{"formula": "hydroxylated monoclinic HfO2 (-111) surface with 2.3 terminal OH/nm² and 2.3 bridging OH/nm²", "case": "etch step *Hf + *OH + HF(g) + H2O(g) → *Hf-F + H2O(g) + H2O(g) (HF turning OH into H2O, with H2O as the proton's relay), lateral cell area of 1.31 nm²", "xc": "rev-vdW-DF2//r2SCAN+rVV10", "remark": "not checked against measurements; a better way to the gas may need less", "combined desorption energy of the two gas-phase products [eV]": 2.21}